DFT results

formula & symmetry & functional & remark & hole mass (harmonic mean over directions) [m_e] \\
\hline
VRbN$_{2}$ & Fd$\bar{3}$m, #227 & SG4 & doubtful & 0.259 \\
C$_{26}$H$_{26}$S$_{2}$ & P$\bar{1}$, #2 & SCC-DFTB+LJ (tight binding) & - & 4.237 \\